Computed values

* Hf3NiIr2Al3 in P-62m: DFT-r2SCAN shear modulus 79.6 GPa, Young's modulus 208 GPa, Poisson ratio 0.30, density 11.9 g/cm³, hydrostatic bulk modulus 175 GPa, universal anisotropy index 1.2
* CsNaSi2O5 in Pna21: DFT-r2SCAN electron mass (along c) 0.44 m_e, electron mass (along a) 0.46 m_e, electron mass (along b) 0.48 m_e